DFT results

[transition-state theory with Eckart tunneling on CCSD(T)//ωB97X-D3(BJ)] gas-phase addition reaction of MoO2F2 with BCl3 giving MoO(BCl2O)ClF2 (remark: not checked against measurements; a lower saddle may exist; may be far slower at low pressure; its basis overbinds saddles with such heavy atoms, so the barrier is probably too low): base-10 logarithm of the limiting high-pressure rate constant k∞ in cm³ molecule⁻¹ s⁻¹ at 100 °C = -17.0, base-10 logarithm of the limiting high-pressure rate constant k∞ in cm³ molecule⁻¹ s⁻¹ at 200 °C = -16.5, base-10 logarithm of the limiting high-pressure rate constant k∞ in cm³ molecule⁻¹ s⁻¹ at 300 °C = -16.1, base-10 logarithm of the limiting high-pressure rate constant k∞ in cm³ molecule⁻¹ s⁻¹ at 400 °C = -15.8
[transition-state theory with Eckart tunneling on CCSD(T)//ωB97X-D3(BJ)] the gas-phase oxidative addition RhH(CO)3 + NH3 → RhH2(NH2)(CO)3 (remark: the same calculation in ωB97M-V missed its lab check on rates; may be far slower at low pressure; its basis overbinds saddles with such heavy atoms, so the barrier is probably too low): base-10 logarithm of the limiting high-pressure rate constant k∞ in cm³ molecule⁻¹ s⁻¹ at 100 °C = -33.1, base-10 logarithm of the limiting high-pressure rate constant k∞ in cm³ molecule⁻¹ s⁻¹ at 200 °C = -28.9, base-10 logarithm of the limiting high-pressure rate constant k∞ in cm³ molecule⁻¹ s⁻¹ at 300 °C = -26.1, base-10 logarithm of the limiting high-pressure rate constant k∞ in cm³ molecule⁻¹ s⁻¹ at 400 °C = -24.1
[transition-state theory with Eckart tunneling on PBE0-D3(BJ)//ωB97X-D3(BJ)] gas-phase reaction SiCl(CH3)3 + Si(NH2)4 → Si(CH3)3(NH2) + SiCl(NH2)3, second reactant: a molecular model of an amino group; surface modeled: silicon nitride (remark: not checked against measurements): base-10 logarithm of the limiting high-pressure rate constant k∞ in cm³ molecule⁻¹ s⁻¹ at 100 °C = -25.5, base-10 logarithm of the limiting high-pressure rate constant k∞ in cm³ molecule⁻¹ s⁻¹ at 200 °C = -23.4, base-10 logarithm of the limiting high-pressure rate constant k∞ in cm³ molecule⁻¹ s⁻¹ at 300 °C = -22.0, base-10 logarithm of the limiting high-pressure rate constant k∞ in cm³ molecule⁻¹ s⁻¹ at 400 °C = -21.1
[transition-state theory with Eckart tunneling on r2SCAN-D4//ωB97X-D3(BJ)] gas-phase reaction HfCpCl3 + HOSiH2OSiH2OH → Hf(OSiH2OSiH2OH)CpCl2 + HCl, second reactant: a molecular model of a pair of neighbouring silanols; surface modeled: silica (remark: not checked against measurements; a proton relay through the neighboring OH wasn't searched, and can be far lower; another of the model's groups binds in the highest saddle, which may lie too low; overstated, as the saddle lies below the reactants): base-10 logarithm of the limiting high-pressure rate constant k∞ in cm³ molecule⁻¹ s⁻¹ at 100 °C = -13.7, base-10 logarithm of the limiting high-pressure rate constant k∞ in cm³ molecule⁻¹ s⁻¹ at 200 °C = -14.6, base-10 logarithm of the limiting high-pressure rate constant k∞ in cm³ molecule⁻¹ s⁻¹ at 300 °C = -15.1, base-10 logarithm of the limiting high-pressure rate constant k∞ in cm³ molecule⁻¹ s⁻¹ at 400 °C = -15.5
[transition-state theory with Eckart tunneling on PBE0-D3(BJ)//ωB97X-D3(BJ)] exchange reaction Ni(CH2CHCH2)2(g) + Zn(C2H5)2(g) → Ni(CH2CHCH2)(C2H5)(g) + Zn(CH2CHCH2)(C2H5)(g) (remark: not checked against measurements): base-10 logarithm of the limiting high-pressure rate constant k∞ in cm³ molecule⁻¹ s⁻¹ at 100 °C = -21.0, base-10 logarithm of the limiting high-pressure rate constant k∞ in cm³ molecule⁻¹ s⁻¹ at 200 °C = -18.4, base-10 logarithm of the limiting high-pressure rate constant k∞ in cm³ molecule⁻¹ s⁻¹ at 300 °C = -17.2, base-10 logarithm of the limiting high-pressure rate constant k∞ in cm³ molecule⁻¹ s⁻¹ at 400 °C = -16.8
[transition-state theory with Eckart tunneling on r2SCAN-D4//ωB97X-D3(BJ)] gas-phase abstraction Ru(C6H6)(chd) + CH3 → Ru(cyclo[CH2CHCHCHCHCH])(C6H6) + CH4, chd: 1,3-cyclohexadiene (remark: not checked against measurements): base-10 logarithm of the limiting high-pressure rate constant k∞ in cm³ molecule⁻¹ s⁻¹ at 100 °C = -16.1, base-10 logarithm of the limiting high-pressure rate constant k∞ in cm³ molecule⁻¹ s⁻¹ at 200 °C = -15.6, base-10 logarithm of the limiting high-pressure rate constant k∞ in cm³ molecule⁻¹ s⁻¹ at 300 °C = -15.3, base-10 logarithm of the limiting high-pressure rate constant k∞ in cm³ molecule⁻¹ s⁻¹ at 400 °C = -15.0
[transition-state theory with Eckart tunneling on r2SCAN-D4//ωB97X-D3(BJ)] exchange reaction Zn(CH3)2(g) + SiH2Cl2(g) → Zn(CH3)Cl(g) + SiH2ClCH3(g) (remark: not checked against measurements): base-10 logarithm of the limiting high-pressure rate constant k∞ in cm³ molecule⁻¹ s⁻¹ at 100 °C = -27.1, base-10 logarithm of the limiting high-pressure rate constant k∞ in cm³ molecule⁻¹ s⁻¹ at 200 °C = -24.4, base-10 logarithm of the limiting high-pressure rate constant k∞ in cm³ molecule⁻¹ s⁻¹ at 300 °C = -22.6, base-10 logarithm of the limiting high-pressure rate constant k∞ in cm³ molecule⁻¹ s⁻¹ at 400 °C = -21.3
[transition-state theory with Eckart tunneling on r2SCAN-D4//ωB97X-D3(BJ)] the gas-phase oxygen transfer CoCp(CO) + N2O → CoOCp(CO) + N2 (remark: the same calculation in ωB97M-V missed its lab check on rates; part of the path wasn't followed, so the barrier may be higher): base-10 logarithm of the limiting high-pressure rate constant k∞ in cm³ molecule⁻¹ s⁻¹ at 100 °C = -21.9, base-10 logarithm of the limiting high-pressure rate constant k∞ in cm³ molecule⁻¹ s⁻¹ at 200 °C = -20.2, base-10 logarithm of the limiting high-pressure rate constant k∞ in cm³ molecule⁻¹ s⁻¹ at 300 °C = -19.0, base-10 logarithm of the limiting high-pressure rate constant k∞ in cm³ molecule⁻¹ s⁻¹ at 400 °C = -18.2
[transition-state theory with Eckart tunneling on PBE0-D3(BJ)//ωB97X-D3(BJ) (ωB97X-V for some structures)] the gas-phase reaction MoCl5 + cyclo[CH2SiH2CH2SiH2] → Mo(CH2SiH2CH2SiH2Cl)Cl4, second reactant: a molecular model of a carbosilane ring of two Si; surface modeled: a low-k organosilicate (remark: not checked against measurements): base-10 logarithm of the limiting high-pressure rate constant k∞ in cm³ molecule⁻¹ s⁻¹ at 100 °C = -25.8, base-10 logarithm of the limiting high-pressure rate constant k∞ in cm³ molecule⁻¹ s⁻¹ at 200 °C = -23.6, base-10 logarithm of the limiting high-pressure rate constant k∞ in cm³ molecule⁻¹ s⁻¹ at 300 °C = -22.2, base-10 logarithm of the limiting high-pressure rate constant k∞ in cm³ molecule⁻¹ s⁻¹ at 400 °C = -21.1
[transition-state theory with Eckart tunneling on CCSD(T)//ωB97X-D3(BJ)] gas-phase reaction SiCl(CH3)3 + N2H4 → SiCl(CH3)2(NHNH2) + CH4 (remark: the same calculation in ωB97M-V missed its lab check on rates): base-10 logarithm of the limiting high-pressure rate constant k∞ in cm³ molecule⁻¹ s⁻¹ at 100 °C = -45.6, base-10 logarithm of the limiting high-pressure rate constant k∞ in cm³ molecule⁻¹ s⁻¹ at 200 °C = -39.2, base-10 logarithm of the limiting high-pressure rate constant k∞ in cm³ molecule⁻¹ s⁻¹ at 300 °C = -34.9, base-10 logarithm of the limiting high-pressure rate constant k∞ in cm³ molecule⁻¹ s⁻¹ at 400 °C = -31.8
[transition-state theory with Eckart tunneling on ωB97M-V//ωB97X-D3(BJ)] gas-phase silylation reaction Rh(CH2CHCH2)3 + SiH2Cl2 → Rh(CH2CHCH2)2(SiHCl2) + CH3CHCH2 (remark: not checked against measurements): base-10 logarithm of the limiting high-pressure rate constant k∞ in cm³ molecule⁻¹ s⁻¹ at 100 °C = -19.5, base-10 logarithm of the limiting high-pressure rate constant k∞ in cm³ molecule⁻¹ s⁻¹ at 200 °C = -18.6, base-10 logarithm of the limiting high-pressure rate constant k∞ in cm³ molecule⁻¹ s⁻¹ at 300 °C = -18.0, base-10 logarithm of the limiting high-pressure rate constant k∞ in cm³ molecule⁻¹ s⁻¹ at 400 °C = -17.6
[transition-state theory with Eckart tunneling on PBE0-D3(BJ)//ωB97X-D3(BJ)] SiHCl2 + H2 abstraction channel of the gas-phase H + SiH2Cl2 reaction: base-10 logarithm of the limiting high-pressure rate constant k∞ in cm³ molecule⁻¹ s⁻¹ at 100 °C = -10.5, base-10 logarithm of the limiting high-pressure rate constant k∞ in cm³ molecule⁻¹ s⁻¹ at 200 °C = -10.4, base-10 logarithm of the limiting high-pressure rate constant k∞ in cm³ molecule⁻¹ s⁻¹ at 300 °C = -10.3, base-10 logarithm of the limiting high-pressure rate constant k∞ in cm³ molecule⁻¹ s⁻¹ at 400 °C = -10.2
[transition-state theory with Eckart tunneling on r2SCAN-D4//ωB97X-D3(BJ)] gas-phase reaction CoCp(CO)2 + Si(CH3)(OSiH3)3 → Co(CH3)(CO)2 + Si(OSiH3)3(cyclo[CHCHCHCHCH]), second reactant: a molecular model of a methyl; surface modeled: a low-k organosilicate (remark: not checked against measurements; needs a change of spin, so may be far slower): log10 of the triplet-channel high-pressure limiting rate coefficient in cm³ molecule⁻¹ s⁻¹ at 100 °C = -54.9, log10 of the triplet-channel high-pressure limiting rate coefficient in cm³ molecule⁻¹ s⁻¹ at 200 °C = -46.7, log10 of the triplet-channel high-pressure limiting rate coefficient in cm³ molecule⁻¹ s⁻¹ at 300 °C = -41.2, log10 of the triplet-channel high-pressure limiting rate coefficient in cm³ molecule⁻¹ s⁻¹ at 400 °C = -37.4
[transition-state theory with Eckart tunneling on ωB97M-V//ωB97X-D3(BJ)] gas-phase addition reaction of WO2Cl2 with H2O giving WO(OH)2Cl2 (remark: not checked against measurements; may be far slower at low pressure): base-10 logarithm of the limiting high-pressure rate constant k∞ in cm³ molecule⁻¹ s⁻¹ at 100 °C = -20.1, base-10 logarithm of the limiting high-pressure rate constant k∞ in cm³ molecule⁻¹ s⁻¹ at 200 °C = -18.9, base-10 logarithm of the limiting high-pressure rate constant k∞ in cm³ molecule⁻¹ s⁻¹ at 300 °C = -18.0, base-10 logarithm of the limiting high-pressure rate constant k∞ in cm³ molecule⁻¹ s⁻¹ at 400 °C = -17.3
[transition-state theory with Eckart tunneling on PW6B95-D3(BJ)//ωB97X-D3(BJ) (ωB97X-V for some structures)] gas-phase silylation reaction MoOCl4 + SiH4 → MoO(SiH3)Cl3 + HCl (remark: not checked against measurements): base-10 logarithm of the limiting high-pressure rate constant k∞ in cm³ molecule⁻¹ s⁻¹ at 100 °C = -28.9, base-10 logarithm of the limiting high-pressure rate constant k∞ in cm³ molecule⁻¹ s⁻¹ at 200 °C = -25.5, base-10 logarithm of the limiting high-pressure rate constant k∞ in cm³ molecule⁻¹ s⁻¹ at 300 °C = -23.2, base-10 logarithm of the limiting high-pressure rate constant k∞ in cm³ molecule⁻¹ s⁻¹ at 400 °C = -21.6
[transition-state theory with Eckart tunneling on PBE0-D3(BJ)//ωB97X-D3(BJ)] gas-phase reaction CH3C(O)OH + cyclo[CH2SiH2CH2SiH2] → CH3SiH2CH2SiH2OC(CH3)O, second reactant: a molecular model of a carbosilane ring of two Si; surface modeled: a low-k organosilicate (remark: not checked against measurements): base-10 logarithm of the limiting high-pressure rate constant k∞ in cm³ molecule⁻¹ s⁻¹ at 100 °C = -27.6, base-10 logarithm of the limiting high-pressure rate constant k∞ in cm³ molecule⁻¹ s⁻¹ at 200 °C = -25.0, base-10 logarithm of the limiting high-pressure rate constant k∞ in cm³ molecule⁻¹ s⁻¹ at 300 °C = -23.3, base-10 logarithm of the limiting high-pressure rate constant k∞ in cm³ molecule⁻¹ s⁻¹ at 400 °C = -22.1
[transition-state theory with Eckart tunneling on r2SCAN-D4//ωB97X-D3(BJ)] gas-phase protolysis MoCp(CO)2(NO) + CH3OH → Mo(CH3O)(CO)2(NO) + CpH (remark: the same calculation in ωB97M-V missed its lab check on rates): base-10 logarithm of the limiting high-pressure rate constant k∞ in cm³ molecule⁻¹ s⁻¹ at 100 °C = -29.0, base-10 logarithm of the limiting high-pressure rate constant k∞ in cm³ molecule⁻¹ s⁻¹ at 200 °C = -26.0, base-10 logarithm of the limiting high-pressure rate constant k∞ in cm³ molecule⁻¹ s⁻¹ at 300 °C = -24.0, base-10 logarithm of the limiting high-pressure rate constant k∞ in cm³ molecule⁻¹ s⁻¹ at 400 °C = -22.5
[transition-state theory with Eckart tunneling on PW6B95-D3(BJ)//ωB97X-D3(BJ)] gas-phase silylation reaction SiCl4 + SiH4 → SiH3SiCl3 + HCl (remark: not checked against measurements): base-10 logarithm of the limiting high-pressure rate constant k∞ in cm³ molecule⁻¹ s⁻¹ at 100 °C = -48.4, base-10 logarithm of the limiting high-pressure rate constant k∞ in cm³ molecule⁻¹ s⁻¹ at 200 °C = -40.8, base-10 logarithm of the limiting high-pressure rate constant k∞ in cm³ molecule⁻¹ s⁻¹ at 300 °C = -35.8, base-10 logarithm of the limiting high-pressure rate constant k∞ in cm³ molecule⁻¹ s⁻¹ at 400 °C = -32.2
[transition-state theory with Eckart tunneling on PW6B95-D3(BJ)//ωB97X-D3(BJ)] gas-phase silylation reaction Ti(CH3)Cl3 + SiH4 → Ti(SiH3)Cl3 + CH4 (remark: not checked against measurements): base-10 logarithm of the limiting high-pressure rate constant k∞ in cm³ molecule⁻¹ s⁻¹ at 100 °C = -29.1, base-10 logarithm of the limiting high-pressure rate constant k∞ in cm³ molecule⁻¹ s⁻¹ at 200 °C = -25.7, base-10 logarithm of the limiting high-pressure rate constant k∞ in cm³ molecule⁻¹ s⁻¹ at 300 °C = -23.5, base-10 logarithm of the limiting high-pressure rate constant k∞ in cm³ molecule⁻¹ s⁻¹ at 400 °C = -21.9
[transition-state theory with Eckart tunneling on ωB97M-V//ωB97X-D3(BJ)] the gas-phase oxidative addition Rh(acac)(CO) + CH4 → RhH(acac)(CH3)(CO), acac: acetylacetonate (remark: this method missed its lab check on rates; overstated, as the saddle lies below the reactants; may be far slower at low pressure): base-10 logarithm of the limiting high-pressure rate constant k∞ in cm³ molecule⁻¹ s⁻¹ at 100 °C = -11.2, base-10 logarithm of the limiting high-pressure rate constant k∞ in cm³ molecule⁻¹ s⁻¹ at 200 °C = -11.5, base-10 logarithm of the limiting high-pressure rate constant k∞ in cm³ molecule⁻¹ s⁻¹ at 300 °C = -11.7, base-10 logarithm of the limiting high-pressure rate constant k∞ in cm³ molecule⁻¹ s⁻¹ at 400 °C = -11.9
[transition-state theory with Eckart tunneling on PBE0-D3(BJ)//ωB97X-D3(BJ)] the gas-phase ligand exchange Mo(CH2CHCH2)Cp(CO)2 + BH3 → MoHCp(CO)2 + BH2CH2CHCH2 (remark: not checked against measurements): base-10 logarithm of the limiting high-pressure rate constant k∞ in cm³ molecule⁻¹ s⁻¹ at 100 °C = -24.3, base-10 logarithm of the limiting high-pressure rate constant k∞ in cm³ molecule⁻¹ s⁻¹ at 200 °C = -20.5, base-10 logarithm of the limiting high-pressure rate constant k∞ in cm³ molecule⁻¹ s⁻¹ at 300 °C = -18.1, base-10 logarithm of the limiting high-pressure rate constant k∞ in cm³ molecule⁻¹ s⁻¹ at 400 °C = -16.7
[transition-state theory with Eckart tunneling on PBE0-D3(BJ)//ωB97X-D3(BJ)] Co(CO)3 + H2O → CoH(OH)(CO)3 (gas phase, oxidative addition) (remark: the same calculation in ωB97M-V missed its lab check on rates; may be far slower at low pressure): base-10 logarithm of the limiting high-pressure rate constant k∞ in cm³ molecule⁻¹ s⁻¹ at 100 °C = -26.9, base-10 logarithm of the limiting high-pressure rate constant k∞ in cm³ molecule⁻¹ s⁻¹ at 200 °C = -23.9, base-10 logarithm of the limiting high-pressure rate constant k∞ in cm³ molecule⁻¹ s⁻¹ at 300 °C = -21.8, base-10 logarithm of the limiting high-pressure rate constant k∞ in cm³ molecule⁻¹ s⁻¹ at 400 °C = -20.3
[transition-state theory with Eckart tunneling on PW6B95-D3(BJ)//ωB97X-D3(BJ)] gas-phase silylation Ir(Me-amd)(CO)2 + SiH4 → Ir(SiH3)(CO)2 + HMe-amd, HMe-amd: N,N'-dimethylacetamidine, Me-amd: N,N'-dimethylacetamidinate (remark: not checked against measurements): base-10 logarithm of the limiting high-pressure rate constant k∞ in cm³ molecule⁻¹ s⁻¹ at 100 °C = -22.8, base-10 logarithm of the limiting high-pressure rate constant k∞ in cm³ molecule⁻¹ s⁻¹ at 200 °C = -20.8, base-10 logarithm of the limiting high-pressure rate constant k∞ in cm³ molecule⁻¹ s⁻¹ at 300 °C = -19.5, base-10 logarithm of the limiting high-pressure rate constant k∞ in cm³ molecule⁻¹ s⁻¹ at 400 °C = -18.5
[transition-state theory with Eckart tunneling on r2SCAN-D4//ωB97X-D3(BJ)] the gas-phase reaction NH3 + SiF(OSiH3)3 → HF + Si(NH2)(OSiH3)3, second reactant: a molecular model of a fluoride; surface modeled: silica (remark: not checked against measurements): base-10 logarithm of the limiting high-pressure rate constant k∞ in cm³ molecule⁻¹ s⁻¹ at 100 °C = -26.8, base-10 logarithm of the limiting high-pressure rate constant k∞ in cm³ molecule⁻¹ s⁻¹ at 200 °C = -24.1, base-10 logarithm of the limiting high-pressure rate constant k∞ in cm³ molecule⁻¹ s⁻¹ at 300 °C = -22.3, base-10 logarithm of the limiting high-pressure rate constant k∞ in cm³ molecule⁻¹ s⁻¹ at 400 °C = -21.0